Task: estimate the TASK result for Li4Al3NbO8 (P63/mmc).
Answer: calculated TASK lowest direct band gap minus fundamental band gap 0.11 eV

Q: What does TASK give for CuSiPS (R3m)?
A: The calculated TASK lowest direct band gap minus fundamental band gap is 1.03 eV.